With r²SCAN, we obtain for SrRuPdSn2 [P4/nmm] an elastic constant (C11) of 134 GPa, an elastic constant (C12) of 55.6 GPa, an elastic constant (C13) of 72.7 GPa, an elastic constant (C33) of 113 GPa, an elastic constant (C44) of 26.3 GPa and an elastic constant (C66) of 37.0 GPa.

With r2SCAN+rVV10, we obtain for FrCm2Cl8 [Cmmm] a states at Fermi level with spin-orbit coupling of 0.04 per eV per atom.

With r²SCAN, we obtain for TlTaSi3O9 [P-6c2] an energy of formation of -2.9 eV/atom.

Calculations on Sc2Pd2Ag [C2/c] with r²SCAN yield a field gradient Vzz (Sc) of 0.94 ×10²¹ V/m², a field gradient's asymmetry (Sc) of 0.93, a quadrupole coupling size (Sc) of 4.99 MHz, a highest NQR line (Sc) of 0.970 MHz, a field gradient Vzz (Pd) of 11.4 ×10²¹ V/m² and a field gradient's asymmetry (Pd) of 0.77.

With r²SCAN, we obtain for LiZr5P6 [C2/m] a wavelength (dip in reflectance) of 670 nm and a reflectance (dip in reflectance) of 37 %.

With HSE, we obtain for TlPH2Se2 [C2/m] a calculated band gap of 2.3 eV.

Calculations on Sr2Ag3AlGe4 [P-4m2] with r²SCAN yield a states at the Fermi level per eV per atom of its element (Sr 4d) of 0.20, a states at the Fermi level per eV per atom of its element (Ag 4d) of 0.077, a states at the Fermi level per eV per atom of its element (Al 3p) of 0.052, a states at the Fermi level per eV per atom of its element (Ge 4s) of 0.037 and a states at the Fermi level per eV per atom of its element (Ge 4p) of 0.39.

With r2SCAN+rVV10, we obtain for BaPdScSe3 [P21/m] a field gradient Vzz (Ba) of -5.40 ×10²¹ V/m², a field gradient's asymmetry (Ba) of 0.33, a quadrupole coupling size (Ba) of 30.8 MHz, a highest NQR line (Ba) of 15.7 MHz, a field gradient Vzz (Sc) of -1.02 ×10²¹ V/m² and a field gradient's asymmetry (Sc) of 0.88.

With r²SCAN, we obtain for CaNi4Sn12 [Im-3] a mean Bader charge (Ca) of 1.37 e, a mean Bader charge (Ni) of -0.59 e and a mean Bader charge (Sn) of 0.08 e.

Calculations on one-dimensional long-period superstructure PdCu3 [P4/mmm] with r²SCAN yield a mean Bader basin volume (Pd) of 15.6 Å³ and a mean Bader basin volume (Cu) of 11.3 Å³.

Calculations on MgV3O7 [Pnma] with r2SCAN+U yield an electron mass (along c) of 14 m_e and an electron mass (along b) of 19 m_e.

Calculations on MoCo2Pt [I-4m2] with r²SCAN yield a unscreened plasma energy of free electrons of 3.97 eV, a least unscreened plasma energy over polarisations of 3.38 eV, a sunlight absorbed by an opaque piece of 37 %, a daylight through a 10 nm film of 10 %, a width of hyperbolic range of 0.00 eV and a mean interband ε2 from 800 to 2500 nm of 48.

Calculations on Mg3AuZn2 [Cmmm] with r²SCAN yield a unscreened plasma energy of free electrons of 8.21 eV, a least unscreened plasma energy over polarisations of 8.13 eV, a lowest plasmon of 11.28 eV, a plasmonic quality −ε1/ε2 at 633 nm of 2.8, a sunlight absorbed by an opaque piece of 13 % and a daylight through a 10 nm film of 24 %.

Calculations on Sc4SnGeC2 [P-6m2] with r²SCAN yield a field gradient Vzz (C) of 0.47 ×10²¹ V/m² and a field gradient's asymmetry (C) of 0.00.

Calculations on Y10RuCd3 [P6_3/mmc] with r²SCAN yield a nearest neighbours (Y–Ru) of 2.77 Å and a nearest neighbours (Y–Cd) of 3.11 Å.

With r2SCAN+rVV10, we obtain for K2TlCeS4 [P2/m] a sizes of spin moments (with spin-orbit coupling, Ce) of 0.72 μB and a net spin moment (with spin-orbit coupling) of 0.71 μB per formula unit.